crystal & symmetry & system & functional & result \\
\hline
Nb2Ni3Co & R-3m & at 5 GPa & r²SCAN & V/N 12.4 Å^3/atom \\
cubic Rh₆Ti₂B & Fm3̄m, #225 & - & HSE06 & calculated electronic band gap 0.00 eV \\